Computed values

An inhibitor layer of chlorotrimethylsilane (bound by SiMe3Cl + H* → SiC3H9* + HCl) on OH-terminated amorphous SiO2 (4.1 OH nm⁻²) (in-plane cell area 1.45 nm²) was studied in ωB97M-V//r²SCAN+rVV10 (remark: r2SCAN+rVV10 missed its lab check on layers' densities and losses; one patch of a glass that a learned potential made; the slab has a lower form; this layer may not form), where its differential reaction energy per molecule between coverages of 0 and 0.7 nm⁻² equals -0.39 eV, its differential reaction energy per molecule between coverages of 0.7 and 1.4 nm⁻² equals -0.40 eV, its differential reaction energy per molecule between coverages of 1.4 and 2.1 nm⁻² equals -0.20 eV, its differential reaction energy per molecule between coverages of 2.1 and 2.8 nm⁻² equals -0.04 eV and its differential reaction energy per molecule between coverages of 2.8 and 3.4 nm⁻² equals 0.04 eV.

Within RPBE//r²SCAN+rVV10, an inhibitor layer of benzotriazole (bound by benzotriazole → C6H5N3*) on bare W(110) (1.48 nm² cell) (remark: r2SCAN+rVV10 missed its lab check on layers' densities and losses; sensitive to the site) is found to have a differential reaction energy per molecule between coverages of 0 and 0.7 nm⁻² of -3.11 eV, a differential reaction energy per molecule between coverages of 0.7 and 1.3 nm⁻² of -3.16 eV, a differential reaction energy per molecule between coverages of 1.3 and 2 nm⁻² of -2.02 eV and a differential reaction energy per molecule between coverages of 2 and 2.7 nm⁻² of -1.05 eV.

An inhibitor layer of CF3C2H4SH (bound by CF3C2H4SH → C3H4SF3* + ½ H2) on clean Ru(0001) (in-plane cell area 1.57 nm²) was studied in rev-vdW-DF2//r²SCAN+rVV10 (remark: r2SCAN+rVV10 missed its lab check on layers' densities and losses), where its differential reaction energy per molecule between coverages of 0 and 0.6 nm⁻² equals -2.43 eV, its differential reaction energy per molecule between coverages of 0.6 and 1.3 nm⁻² equals -2.39 eV, its differential reaction energy per molecule between coverages of 1.3 and 1.9 nm⁻² equals -2.34 eV, its differential reaction energy per molecule between coverages of 1.9 and 2.5 nm⁻² equals -2.39 eV, its differential reaction energy per molecule between coverages of 2.5 and 3.2 nm⁻² equals -2.32 eV and its differential reaction energy per molecule between coverages of 3.2 and 3.8 nm⁻² equals -2.41 eV.

An ordered monolayer of the alkyne C8H6 (R-C≡CH → RCC* + ½ H2, R = phenyl) on clean Cu(111) was studied in optB88-vdW on rev-vdW-DF2 geometries (remark: not checked against measurements; a small difference, which magnifies errors), where its reaction energy per additional molecule as coverage goes from 3.64 to 4.55 nm⁻² (negative if favourable) equals -1.3 eV and its reaction energy per additional molecule as coverage goes from 4.55 to 5.21 nm⁻² (negative if favourable) equals -0.4 eV.

An inhibitor layer of trichloro(propyl)silane (bound by Si(nPr)Cl3 + H* → SiC3H7Cl2* + HCl) on OH-terminated amorphous Al2O3 (7.2 OH nm⁻²) (in-plane cell area 1.11 nm²) was studied in HSE06-D3(BJ)//r²SCAN+rVV10 (remark: r2SCAN+rVV10 missed its lab check on layers' densities and losses; one patch of a glass that a learned potential made; the slab has a lower form), where its differential reaction energy per molecule between coverages of 0 and 0.9 nm⁻² equals -1.22 eV, its differential reaction energy per molecule between coverages of 0.9 and 1.8 nm⁻² equals -1.16 eV, its differential reaction energy per molecule between coverages of 1.8 and 2.7 nm⁻² equals -0.84 eV and its differential reaction energy per molecule between coverages of 2.7 and 3.6 nm⁻² equals 0.00 eV.

Within optB88-vdW on rev-vdW-DF2 geometries, an ordered monolayer of the amine C12H27N (R-NH2 → RNH2*, R = dodecyl) on clean anatase TiO2(101) surface (remark: not checked against measurements; a small difference, which magnifies errors) is found to have a reaction energy per additional molecule as coverage goes from 2.58 to 3.45 nm⁻² (negative if favourable) of -2.4 eV and a reaction energy per additional molecule as coverage goes from 3.45 to 5.17 nm⁻² (negative if favourable) of -2.4 eV.

Within optB88-vdW on rev-vdW-DF2 geometries, an ordered monolayer of the sulfonic acid C4H10O3S (R-SO3H → RSO3* + ½ H2, R = butyl) on clean Mo(110) (remark: not checked against measurements; a small difference, which magnifies errors) is found to have a reaction energy per additional molecule as coverage goes from 3.58 to 4.09 nm⁻² (negative if favourable) of -3.3 eV and a reaction energy per additional molecule as coverage goes from 4.09 to 4.77 nm⁻² (negative if favourable) of -3.0 eV.

Within r²SCAN+rVV10, an inhibitor layer of 1,3-dimethylimidazol-2-ylidene (bound by IMe + H* → C5H9N2*) on OH-terminated amorphous HfO2 (6.7 OH nm⁻²) (in-plane cell area 1.19 nm²) (remark: this method missed its lab check on layers' densities and losses; one more molecule would fit; one patch of a glass that a learned potential made) is found to have a differential reaction energy per molecule between coverages of 0 and 0.8 nm⁻² of -1.89 eV and a differential reaction energy per molecule between coverages of 0.8 and 1.7 nm⁻² of -1.12 eV.

Within r²SCAN+rVV10, an inhibitor layer of thiophene (bound by thiophene → C4H3S* + ½ H2) on clean (100) surface of TiN (in-plane cell area 1.78 nm²) (remark: this method missed its lab check on layers' densities and losses; its electronic state is in doubt; this layer may not form) is found to have a differential reaction energy per molecule between coverages of 0 and 0.6 nm⁻² of -0.48 eV, a differential reaction energy per molecule between coverages of 0.6 and 1.1 nm⁻² of -0.51 eV, a differential reaction energy per molecule between coverages of 1.1 and 1.7 nm⁻² of -0.49 eV, a differential reaction energy per molecule between coverages of 1.7 and 2.2 nm⁻² of -0.46 eV, a differential reaction energy per molecule between coverages of 2.2 and 2.8 nm⁻² of -0.55 eV and a differential reaction energy per molecule between coverages of 2.8 and 3.4 nm⁻² of -0.52 eV.

An ordered monolayer of the amine C18H39N (R-NH2 → RNH2*, R = octadecyl) on uncoated Cu2O(111) substrate was studied in optB88-vdW on rev-vdW-DF2 geometries (remark: not checked against measurements; a non-stoichiometric surface may be more stable; a small difference, which magnifies errors; at one density or more, not every molecule is bonded to the surface; at one density or more, includes a rearrangement of the surface), where its reaction energy per additional molecule as coverage goes from 3.23 to 4.84 nm⁻² (negative if favourable) equals -2.8 eV.

Within rev-vdW-DF2, an ordered monolayer of the thiol C11H24S (R-SH → RS* + ½ H2, R = undecyl) on bare Co(0001) (remark: not checked against measurements; a small difference, which magnifies errors) is found to have a reaction energy per additional molecule as coverage goes from 3.81 to 4.76 nm⁻² (negative if favourable) of -2.6 eV and a reaction energy per additional molecule as coverage goes from 4.76 to 5.44 nm⁻² (negative if favourable) of -2.7 eV.